DFT results

| Compound | Symmetry | Theory | Result |
|---|---|---|---|
| chromium diselenide (CrSe$_{2}$) | P$\bar{3}$m1 | r2SCAN+rVV10 | computed bandgap in the monolayer limit 0.00 eV |
| ZrTe$_{2}$S$_{6}$ | C2/m | r2SCAN+rVV10 | computed bandgap in the monolayer limit 1.25 eV; computed monolayer direct band gap 1.26 eV; computed monolayer bandgap with SOC 1.12 eV |
| Nb$_{2}$AsS$_{10}$ | P2$_{1}$2$_{1}$2 | HSE06 hybrid DFT | computed bandgap in the monolayer limit 2.12 eV |
| YAlSe3 | Cmc21 | r2SCAN+rVV10 | computed bandgap in the monolayer limit 2.33 eV |
| ordered HfSe$_{1.5}$S$_{0.5}$ | P$\bar{3}$m1 | HSE06 hybrid DFT | computed bandgap in the monolayer limit 1.38 eV |
| cupric nitrate (Cu(NO$_{3}$)$_{2}$) | P$\bar{1}$ | HSE06 hybrid DFT | computed bandgap in the monolayer limit 3.46 eV |
| Pd2S3 | Pmmn | HSE06 hybrid DFT | computed bandgap in the monolayer limit 1.41 eV |
| SrNbP | P4/nmm | r2SCAN+rVV10 | computed bandgap in the monolayer limit 0.00 eV |